Simulation summary

## Cl_O in a-InGaZnO4, average over sites
HSE06 (relaxed in HSE06) results
remark: a learned potential made the glass; not checked against measurements
O vacancy filling energy relative to ½Cl2 (q = 0 empty, q = +1 filled, E_F at the CBM, negative if exothermic): -1.68 eV
O vacancy filling energy relative to ½Cl2 (q = +2 empty, q = +1 filled, E_F at the CBM, negative if exothermic): -1.84 eV